{"compound": "WRu2Ni", "space_group": "I4/mmm", "method": "HSE", "remark": "without LO-TO splitting", "highest optical phonon frequency at Γ [cm^-1]": 232}
{"compound": "BaIr2Cd", "space_group": "R-3m", "method": "r²SCAN", "remark": "without LO-TO splitting", "highest optical phonon frequency at Γ [cm^-1]": 218}
{"compound": "Ga3In2As4Sb", "space_group": "Imm2", "method": "GGA-PBEsol", "remark": "without LO-TO splitting", "highest optical phonon frequency at Γ [cm^-1]": 250}
{"compound": "SnGeO2", "space_group": "P4/nmm", "system": "+2% strain along the [100] axis, no transverse cell relaxation", "method": "r²SCAN+rVV10", "remark": "without LO-TO splitting", "highest optical phonon frequency at Γ [cm^-1]": 546}
{"compound": "Ca2La4CoNi3", "space_group": "Cm", "system": "(001) plane strained biaxially by +2%", "method": "GGA-PBEsol", "remark": "without LO-TO splitting", "highest optical phonon frequency at Γ [cm^-1]": 162}
{"compound": "Li2ClBr", "space_group": "P-4m2", "method": "r²SCAN+D3(BJ)", "remark": "without LO-TO splitting", "highest optical phonon frequency at Γ [cm^-1]": 394}
{"compound": "Rh3Sb", "space_group": "I4/mmm", "method": "GGA-PBEsol", "remark": "without LO-TO splitting", "highest optical phonon frequency at Γ [cm^-1]": 219}
{"compound": "Sc2GaN3", "space_group": "Cmcm", "method": "GGA-PBEsol", "remark": "without LO-TO splitting", "highest optical phonon frequency at Γ [cm^-1]": 616}